DFT results

Within r2SCAN+rVV10//rev-vdW-DF2, bond cleavage in Ta(NH2)I* yielding Ta(NH2)* + I* on ε-TaN(10-11) terminated by N atoms (remark: this method puts whole depositions too far uphill) is found to have a reaction energy E_rxn, non-interacting separate adsorbates of 0.02 eV.

Interstitial Cu at the I2 stacking fault on (0001) in GaN in P63mc (charge +1) was studied in HSE06 on r2SCAN geometries (remark: not checked against measurements), where its minimum segregation energy over sites in the planar fault, for the side of the polar fault on which the defect has the lower energy, negative if bound to the fault equals -0.098 eV.

silicon-doped wurtzite Al0.75Sc0.25N (6.25% of the cation sites) with 2.08% compensating cation vacancies ((0001)-oriented film at +2% biaxial strain, single Al32Sc12Si3N48 special quasirandom structure, monodomain) was studied in r2SCAN+rVV10 (remark: not checked against measurements), where its elastic modulus C11 equals 301 GPa, its elastic modulus C12 equals 126 GPa, its elastic modulus C13 equals 116 GPa, its elastic modulus C33 equals 193 GPa and its elastic modulus C44 equals 113 GPa.

Within r2SCAN on r2SCAN+rVV10 geometries, a surface Mo atom (bonded to 10 Mo, and to Cl of the adsorbate; level with the adsorbate-free surface's top heavy atom; one of 7 alike) beside the adsorbed product of the step TiCl3* → TiCl2* + Cl* (earlier: TiCl4 dissociates at its bond to Cl) on pristine Mo(110) (adsorption density 0.89 nm⁻²) (remark: the product may have lower forms) is found to have a ground-state Bader charge of Mo of 0.12 e, a Bader charge on core-ionised Mo, counting the hole's positive charge of -0.30 e and a peak-to-peak variation of the initial-state molybdenum 3d5/2 shift among like atoms of 0.09 eV.

Within ωB97M-V/SMD//B3LYP-D4, the first intermediate in the aqueous oxidation of the Ge-Si bond of GeH(GeH3)2-SiH3 (a cluster model of SiGe) by HO2⁻ (3 further explicit waters, etchant at 1 mol/L, multistep oxidation; at this point: with the bond whole) is found to have a Wiberg index of the scissile Ge–Si bond to the leaving group of 0.89, an IAO atomic charge at the Ge centre of -0.07 e and an IAO charge on the leaving Si of 0.59 e.

the elementary step CHOH* + * → HCO* + H* on Ru(10-15) was studied in optB88-vdW//rev-vdW-DF2 (remark: not checked against measurements), where its reaction energy E_rxn, non-interacting separate adsorbates equals -0.75 eV.

gaseous RhI3 (name: rhodium triiodide) was studied in binary-encounter-Bethe (BEB) theory on Hartree-Fock orbitals with an ωB97M-V threshold (remark: not checked against measurements; Hartree-Fock's electronic state may differ from DFT's; a ground state's spin is unsure), where its Maxwell-averaged electron ionisation rate coefficient ⟨σv⟩ at Te = 2 eV equals 1.1e-15 m³/s, its Maxwell-averaged electron ionisation rate coefficient ⟨σv⟩ at Te = 3 eV equals 7.4e-15 m³/s, its Maxwell-averaged electron ionisation rate coefficient ⟨σv⟩ at Te = 5 eV equals 4e-14 m³/s and its Maxwell-averaged electron ionisation rate coefficient ⟨σv⟩ at Te = 10 eV equals 1.7e-13 m³/s.

a single copper adatom on W(110) whose surface layer is a quarter Ru was studied in r2SCAN+rVV10 (remark: the added element's arrangement is assumed), where its minimum adatom–W distance at the TS of the lowest-barrier hop equals 2.47 Å, its elevation above the unadsorbed surface's outermost atom at the activated state of the easiest hop equals 2.02 Å, its q_Bader at the saddle point of the easiest hop equals -0.18 e and its Hirshfeld spin moment (absolute value) of the diffusing adatom at the top of the lowest hopping barrier equals 0.00 μB.

Within r2SCAN-D4//ωB97X-D3(BJ), the removal of PF3 from gaseous Ni(CO)3(PF3) to leave Ni(CO)3 (remark: not checked against measurements) is found to have a D_0 of 1.33 eV.

Within ωB97X-D3(BJ), gaseous WO2(OH)⁺ (singlet, cation of: hydroxodioxotungsten) is found to have a smallest tungsten–oxygen internuclear separation (central atom to ligand) of 1.671 Å, a center-to-ligand d_max(W–O) of 1.814 Å, a smallest ∠(O–W–O) of 104 deg and a widest angle at tungsten between two W–O bonds of 108 deg.

Within PBE0-D3(BJ), the gas-phase reaction NiI2 + NH3 → NiI(NH2) + HI (remark: not checked against measurements) is found to have a ΔH_rxn at 298 K of 106.5 kJ mol⁻¹ and a reaction entropy change at 298 K, 1 bar of 18 J/(mol K).

the gas-phase reaction SnMe3(nPr) → SnHMe3 + propene was studied in ωB97M-V//PBE0-D3(BJ) (remark: not checked against measurements), where its ΔH_rxn at 298 K equals 96.4 kJ mol⁻¹, its reaction free energy at 298 K and 1 bar equals 49 kJ mol⁻¹, its reaction free energy at 500 K and 1 bar equals 15 kJ mol⁻¹ and its reaction free energy at 700 K and 1 bar equals -19 kJ mol⁻¹.